First-principles data

r2SCAN+SOC + Boltzmann transport with a constant mean free path gives A15 RhNb3 (r²SCAN geometry) (remark: the same calculation in r2SCAN missed its lab check) an ordinary weak-field Hall coefficient at 295 K (negative if electron-like) of 0.455 ×10⁻¹⁰ m³/C.
HSE06 on r2SCAN geometries gives a single interstitial Cu atom in a-Sc2O3 (EF at midgap) (remark: not checked against measurements; a learned potential made the glass) a most stable charge state of 1 e.
DFT-r2SCAN gives antipolar orthorhombic (Pbca) ZrO2 doped with 6.25 cat.% Sc, charge-compensated by oxygen vacancies on 1.56% of the O sites (polar-phase (111) in-plane lattice, ε∥ = -3%, this phase in its lowest-energy epitaxial orientation, single quasirandom Zr30Sc2O63 supercell) (remark: not checked against measurements) a shortest edge of the pseudocubic cell of 5.004 Å, a middle edge of the pseudocubic cell of 5.054 Å and a longest edge of the pseudocubic cell of 5.203 Å.
PBEsol on HSE06 geometries predicts that interstitial H in Si2N2O [Cmc21] (charge 0, spin 1/2, about Cs symmetry, nucleus: N with 3 Si at 1.72 to 1.73 Å, 2.55 Å from the atom with the most spin, mean of 2 alike) (remark: this charge is never the stable one) has an isotropic ¹⁴N hyperfine coupling a of 5.73 MHz, an axial ¹⁴N hyperfine coupling b (A∥ = a + 2b) of 2.04 MHz, a quadrupole coupling eQVzz/h of ¹⁴N of -2.05 MHz and a net spin on the atom (in its Voronoi cell) of 0.035 electrons.
DFT-r2SCAN gives interstitial Ni at the threading mixed (a+c) dislocation in hexagonal GaN (gallium nitride) [P63mc, no. 186] (1/3⟨11-23⟩(1-100) slip system, dislocation line along [0001], lowest-energy core configuration found, 1 defect per 10.4 Å of dislocation length) a distance from Ni to its nearest atom (at the core, charge +1) of 1.92 Å, a Löwdin charge of Ni (at the core, charge +1) of 1.03 e, a Hirshfeld moment of Ni (at the core, charge +1) of 0.66 μB, a distance of its best site from the core's centre (charge +1) of 4.2 Å and an excess Voronoi volume of its best site in the clean core (charge +1) of 9.5 %.
r2SCAN+SOC predicts that hexagonal PdScGe [P-62m, no. 189] (r²SCAN geometry) has a mean Fermi velocity of 4.13 ×10⁵ m/s.
HSE06-D3(BJ)//r2SCAN+rVV10 predicts that bis(ethylcyclopentadienyl)ruthenium adsorbed on a full inhibitor layer of (dimethylamino)trimethylsilane (bound by SiMe3(NMe2) + H* → SiC3H9* + C2H7N; 2.7 per nm²) on amorphous WO3 with 4.1 OH per nm² (a model of tungsten's native oxide) (1.46 nm² cell) (remark: not checked against measurements; one patch of a glass that a learned potential made) has a molecular adsorption energy (negative if bound) of -0.75 eV.
rev-vdW-DF2 on r2SCAN+rVV10 geometries gives isolated gold atom on a free-standing hexagonal BN monolayer with a single nitrogen vacancy (remark: the same calculation in r2SCAN+rVV10 missed its lab check) a binding energy (at its deepest site, against the free atom, positive if bound) of 3.48 eV, an energy relative to the free atom (at the transition state for passing through) of 0.14 eV, an energy relative to an adatom on the pristine sheet (at its deepest site) of -3.11 eV and an energy relative to an adatom on the pristine sheet (at the transition state for passing through) of 0.51 eV.
PBEsol + Landauer transport gives O at the Σ5 [001] symmetric tilt grain boundary with (310) boundary plane in fcc Cu (interstitial solute, 4.95×10¹⁴ atoms/cm²) (remark: the same calculation in r2SCAN missed its lab check on pure metals' clean boundaries) a specific resistance added to the clean boundary's of 0.717 fΩ m², a specific resistance of 0.868 fΩ m², a mean electron reflection probability of 49.9 % and a Landauer conductance per area of 0.5747 ×10¹⁵ S/m².
r2SCAN+rVV10 predicts that one Re atom on free-standing graphene with a four-atom hole (one C and its three neighbours) (remark: this method missed its lab check; a second code binds it more weakly) has a binding energy (at its deepest site, against the free atom, positive if bound) of 6.49 eV.
r2SCAN+rVV10 gives the reaction NH2* + H* → NH3(g) (recombinative desorption) at two neighbouring top atoms (Ga-NH2 and Ga-H) on H/Al0.25Ga0.75N(0001), with the reaction site excluded from the H coverage (θ_H = 0.75 ML, cell area 1.04 nm²) (remark: not checked against measurements; one random arrangement of the alloy; the surface rearranged as it relaxed) a reaction energy (to the separated products) of 2.91 eV, a reaction energy (to the adsorbed products, before desorption) of 1.12 eV and a desorption energy of the gaseous product of 1.79 eV.
DFT-r2SCAN gives tetragonal Cu2CaGe2 [I4/mmm, no. 139] (remark: not checked against measurements) a share of the projected density of states at the Fermi level (Ge s orbitals) of 5 % and a share of the projected density of states at the Fermi level (Ge p orbitals) of 58 %.
rev-vdW-DF2 + harmonic transition-state theory gives outward migration of carbon at Pd(100) (1.6 × 10¹⁴ C atoms/cm², migration from the most favorable site 2.15–4.3 Å deep to the most favorable one no deeper than 2.15 Å) a log10 of the rate constant in s⁻¹ (200 °C) of 0.7, a log10 of the rate constant in s⁻¹ (300 °C) of 2.8 and a log10 of the rate constant in s⁻¹ (400 °C) of 4.3.
HSE06 on r2SCAN geometries gives an O atom (bonded to 4 In; 2.91 Å from the defect) at interstitial H (charge -1; as a hydroxyl; nearest metals Zn at 2.2 Å, In at 2.4 Å, In at 2.6 Å, Ga at 2.7 Å and Zn at 3.2 Å) in amorphous phase of In-Ga-Zn-O with 4:1:1 cation stoichiometry (remark: such values missed their lab check; a learned potential made the glass; the structure isn't a minimum in HSE06; metals trap two of the electrons, and in HSE06 such forms are almost never as stable as charge +1; includes a lasting rearrangement of the glass) a quadrupole coupling C_Q of ¹⁷O of -2.22 MHz.
harmonic transition-state theory on rev-vdW-DF2 predicts that conversion of the ring species cyclo[CCCH2CH2CHCHCH2CH]* to cyclo[CCCH2CH2CCHCH2CH]* with release of H* onto Rh(211) (remark: this method missed its lab check on barriers) has a log10 of the forward rate constant in s⁻¹ (200 °C) of 6.7, a log10 of the forward rate constant in s⁻¹ (300 °C) of 7.9, a log10 of the forward rate constant in s⁻¹ (400 °C) of 8.7 and a log10 of the backward rate constant in s⁻¹ (300 °C, per site at unit coverages) of 9.0.
LAK on r2SCAN geometries gives an O atom (bonded to 1 In and 2 Ga; 2.85 Å from the defect) at interstitial H (charge -1; as H on metal; nearest metals Ga at 1.6 Å, Zn at 2.4 Å, Zn at 2.4 Å, Zn at 2.8 Å and In at 3.0 Å) in low-density a-InGaZnO4 model with ρ = 5.24 g·cm⁻³ (remark: such values missed their lab check; a learned potential made the glass; usually not the lowest form at this charge) a quadrupole coupling C_Q of ¹⁷O of 3.92 MHz.
HSE06 on r2SCAN+rVV10 geometries predicts that wz-ZnO with a cation-site Mg concentration of 16.7% ((0001) layer, +3% biaxial strain, one quasi-random Zn40Mg8O48 structure, lowest polarization-inversion path found with no constraint on the path, 48 formula units) (remark: not checked against measurements) has a switching barrier of 48.3 meV per formula unit.
r2SCAN+rVV10 predicts that the reaction Ru(EtCp)2 → C14H17Ru* + H* (by C-H scission; Ru(EtCp)2 = bis(ethylcyclopentadienyl)ruthenium) at a full inhibitor layer of hexafluoroacetylacetone (enol) (bound by Hhfac → C5HO2F6* + ½ H2; 2.5 per nm²) on bare Ru(0001) (1.57 nm² cell) (remark: the inhibitors move aside, over an unknown barrier) has a Bader charge of the reacting C atom at the transition state of -0.16 e and a Bader charge of the reacting H atom at the transition state of -0.02 e.
DFT-r2SCAN predicts that a Zn atom (bonded to 4 O; 3.71 Å from the defect) at an O vacancy holding one H (charge +1; as H on metal; the missing O was bonded to 1 In, 1 Ga and 2 Zn; nearest metals Ga at 1.7 Å, In at 2.2 Å, Zn at 2.9 Å, Zn at 3.0 Å and Zn at 3.0 Å) in amorphous phase of In-Ga-Zn-O with 3:1:2 cation stoichiometry (remark: not checked against measurements; a learned potential made the glass; includes a lasting rearrangement of the glass; without the cell's charged background, about 0.2 eV higher per unit of positive charge; with the core hole its sign may differ) has an initial-state Zn 1s binding-energy shift (relative to its element's mean in the defect-free film) of 0.35 eV and an initial-state Zn 1s binding-energy shift (relative to the same atom without the defect) of 0.05 eV.
CCSD(T)//ωB97X-D3(BJ) predicts that CF2SO2OH⁻ formation by electron attachment to gas-phase CF3SO3H with loss of a neutral fluorine atom (parent molecule: trifluoromethanesulfonic acid) (remark: not checked against measurements) has a thermochemical threshold energy at 0 K of 2.65 eV.
CCSD(T)//ωB97X-D3(BJ) predicts that gaseous VO2F (name: fluorodioxovanadium) (remark: not checked against measurements; a large triples correction) has an anion vertical detachment energy of 2.75 eV.
DD-RSH-CAM predicts that the B(Y) defect in cubic yttrium oxide [Ia-3, no. 206] (8a site, CN = 6 (O), d_avg = 2.28 Å) has a zero phonon line (electron capture at charge +1) of 4.69 eV, a relaxation energy (electron capture at charge +1) of 1.45 eV, a mean phonon energy (electron capture at charge +1) of 49 meV, a lower bound on the Huang Rhys factor (electron capture at charge +1) of 29.7, a classical barrier to nonradiative capture (electron capture at charge +1) of 1.82 eV and an emission peak if radiative (electron capture at charge +1) of 3.25 eV.
r2SCAN+rVV10 gives pseudomorphic Fe on Ag(111) (remark: this method missed its lab check on wetting) an energy per atom to add monolayer 1 from the unstrained bulk metal (negative if it wets) of 1.26 eV, an energy per atom to add monolayer 2 from the unstrained bulk metal of -0.01 eV, an energy per atom to add monolayer 3 from the unstrained bulk metal of 0.33 eV, a change in surface energy from the first monolayer, against the bulk metal of 2.81 J/m², a binding energy per atom of the first monolayer against free atoms (positive if bound) of 3.62 eV and an energy per atom to bury the first monolayer under the substrate's top layer of -0.34 eV.
ωB97M-V/SMD//B3LYP-D4 predicts that the aqueous cleavage of the Si-O bond of SiF3-OAs(OH)2 (a cluster model of arsenic-doped oxide) by HF2⁻ (3 further explicit waters, etchant at 1 mol/L, associative path) (remark: this method missed its lab check) has an electronic energy of the product complex relative to the separated reactants of -135.9 kJ/mol.
ωB97X-D3(BJ) predicts that gaseous InH2(NMe2) (name: (dimethylamido)dihydridoindium) has a Hirshfeld charge on the In atom of 0.51 e, a Hirshfeld charge on each lone H on the central In of -0.14 e and a Hirshfeld charge on the dimethylamido ligand of -0.23 e.
PBE0-D3(BJ)//ωB97X-D3(BJ) predicts that the gas-phase dissociation TiF4(PMe3) → TiF3(PMe3) + F (remark: not checked against measurements) has a bond dissociation energy at 0 K of 5.20 eV.
B3LYP-D4/C-PCM with no outer waters predicts that aqueous-phase [Mn(H2PO4)(H2O)5]+ (octahedral, sextet, ligand bound by 1 phosphoryl O, protonated at phosphoryl O ×2; ligand, in any protonation state: phosphate) has a bond length from Mn to the ligand's phosphoryl O of 2.130 Å, a shortest bond length from Mn to water of 2.219 Å and a longest bond length from Mn to water of 2.249 Å.
LAK + Boltzmann transport with a constant relaxation time gives NiAs-type lanthanum monoiodide (r²SCAN geometry) (remark: the same calculation in r2SCAN missed its lab check on Hall coefficients for a constant mean free path; the structure isn't fully relaxed; without dispersion, so weakly bound layers or chains may lie too far apart; so anisotropic that a polycrystal's value can lie far from the mean) an ordinary weak-field Hall coefficient at 295 K (negative if electron-like) (field along a) of -19.8 ×10⁻¹⁰ m³/C, an ordinary weak-field Hall coefficient at 295 K (negative if electron-like) (field along c) of -19.5 ×10⁻¹⁰ m³/C and an ordinary weak-field Hall coefficient at 295 K (negative if electron-like) (averaged over directions) of -19.7 ×10⁻¹⁰ m³/C.
r2SCAN-D4/SMD//B3LYP-D4 gives Si(OH)(CH3)2(OSiH3) + H3PO4 → Si(OH)(CH3)2(OP(O)(OH)2) + SiH3(OH) in water (1 mol dm⁻³ in pure water, undissociated forms, no explicit solvent) (remark: checked against only a few measurements) a Gibbs energy of reaction at 25 °C of 5.1 kJ/mol.
RPBE at r2SCAN's lattice gives a nearest-neighbor O(i)–Ge(Si) pair in diamond cubic silicon (defect charge 0, near-Cs geometry, strictly C1) a mean distance from O to 2 Si neighbours (for the defect's O, 64-site cell, one k-point) of 1.636 Å.
r2SCAN+rVV10 predicts that a freestanding (001)-oriented tetragonal ZrO2 (P42/nmc) thin film with a thickness of 8 cation layers (indices for (a, b, c) = (3.6, 3.6, 5.2) Å, 2 H2O(ads) per 26 Å² on each side) (remark: the same calculation in HSE06 missed its lab check; it may have no barrier to the lower form; sensitive to the arrangement of H; only metastable; the k-mesh can miss a band edge) has an ionisation energy (from the bulk band edge, mean of both faces) of 6.86 eV.
DFT-PBEsol predicts that F at the W(110)/TiN(111) coincidence interface with N-terminated TiN (1 solute per 0.99 nm², 14:13 surface unit cell match, twist angle 0.8°, TiN strain 0.8% and -2.2%) (remark: the same calculation in r2SCAN missed its lab check; an idealized interface, with no sites tried inside the TiN) has a Rice-Wang change in the work of separation per solute atom (negative if embrittling) (solute on the W fracture surface) of -3.48 eV.